Simulation summary

VIr5 (Cmmm) by r2SCAN+SOC (remark: doubtful: it includes the strain energy of another functional's geometry) → energy of formation -0.35 eV/atom
TiWCr2N2 (P4mm) by r²SCAN → density of states within about 0.2 eV of the Fermi level 0.412 states/eV per atom